DFT results

formula; system; theory; remark; result
amorphous In-Ga-O with In:Ga = 1:5; "Ga atom (bonded to 4 O; 2.68 Å from the defect) at interstitial H (charge -1; as a hydroxyl; nearest metals Ga at 2.4 Å, Ga at 2.6 Å, Ga at 2.7 Å, Ga at 2.7 Å and Ga at 2.8 Å)"; r²SCAN; "such values missed their lab check; a learned potential made the glass; metals trap two of the electrons, and in HSE06 such forms are almost never as stable as charge +1"; "quadrupole coupling C_Q of ⁷¹Ga 18.1 MHz; field-gradient asymmetry η 0.68"
OH adsorbed on the (211) face of rhodium with an existing adlayer of 1.7 EtCp/nm²; A = 1.78 nm²; optB88-vdW//rev-vdW-DF2; the same calculation in rev-vdW-DF2 missed its lab check on clean surfaces; formation energy (against H2O(g) and H2(g)) -0.62 eV